Simulation summary

Within PBEsol, Au₄Ag₂Li₃ (C2/m, monoclinic) is found to have an avg. NN distance at the Ag site (12 neighbors) of 2.822 Å. Within HSE12s, LuTaSe4 (P2/c) (+5.4% shear strain between [001] and [010]) is found to have a calculated electronic band gap of 1.19 eV. SrPbPI (Pmm2, orthorhombic) was studied in rMGGAC, where its R at 589 nm equals 21.16 %, its index of refraction at 589 nm equals 2.616, its imaginary part of the refractive index at 589 nm equals 0.444, its index of refraction at 193 nm equals 1.381 and its imaginary part of the refractive index at 193 nm equals 1.205. Within r2SCAN, Y₃Pd₂In₃ (P6̄2m, hexagonal) (-1.6% biaxial strain parallel to (0001)) is found to have a lattice parameter a of 7.557 Å, a unit cell dimension c of 3.731 Å, a mass per unit volume of 7.414 g/cc, an average nearest-neighbor distance ⟨d_NN⟩ of 2.949 Å, a d_min(Y–first shell) of 2.940 Å and a distance from Y to its farthest first-shell neighbor of 2.940 Å.